DFT results

monoclinic Y6Si2Te3S [C2/m]
functional: r²SCAN+rVV10
interband ε2 (3 eV): 7.3
interband ε2 (5 eV): 8.9

tetragonal CaYMg14 [P4/mmm]
functional: r²SCAN
interband ε2 (0.5 eV): 111
interband ε2 (0.75 eV): 103
interband ε2 (1 eV): 77
interband ε2 (1.25 eV): 40
interband ε2 (1.5 eV): 25
interband ε2 (2 eV): 13

Hf4ZrPd [P4/mmm]
functional: r²SCAN
interband ε2 (0.5 eV): 81
interband ε2 (0.75 eV): 52
interband ε2 (1 eV): 50
interband ε2 (1.25 eV): 34
interband ε2 (1.5 eV): 28
interband ε2 (2 eV): 20

rhombohedral CaRh4Ga2Si [R-3m]
functional: r²SCAN
interband ε2 (3 eV): 13
interband ε2 (5 eV): 6.3

CoNi5 [P-6m2]
functional: r²SCAN
interband ε2 (0.5 eV): 50
interband ε2 (0.75 eV): 39
interband ε2 (1 eV): 31
interband ε2 (1.25 eV): 40
interband ε2 (1.5 eV): 34
interband ε2 (2 eV): 23

orthorhombic silver gallium selenide (AgGaSe2) [Pmn21]
functional: r²SCAN+rVV10
interband ε2 (3 eV): 4.4
interband ε2 (5 eV): 7.5

monoclinic V6CS2 [C2/m]
functional: r²SCAN
interband ε2 (0.5 eV): 113
interband ε2 (0.75 eV): 62
interband ε2 (1 eV): 45
interband ε2 (1.25 eV): 37
interband ε2 (1.5 eV): 34
interband ε2 (2 eV): 28

YScP [I4/mmm]
functional: r²SCAN
interband ε2 (3 eV): 10
interband ε2 (5 eV): 9.9

CuGe2SiAs4 [Fmm2]
functional: r²SCAN
interband ε2 (3 eV): 15
interband ε2 (5 eV): 12

orthorhombic BaAu3 [Pmmm]
functional: r²SCAN
interband ε2 (0.5 eV): 3.7
interband ε2 (0.75 eV): 4.6
interband ε2 (1 eV): 4.8
interband ε2 (1.25 eV): 6.7
interband ε2 (1.5 eV): 15
interband ε2 (2 eV): 14

trigonal KSr2Nb3O9 [P-3m1]
functional: r²SCAN
interband ε2 (3 eV): 0.02
interband ε2 (5 eV): 3.9

tetragonal Y2NiRhB2N2 [P-4m2]
functional: r²SCAN
interband ε2 (3 eV): 9.7
interband ε2 (5 eV): 5.8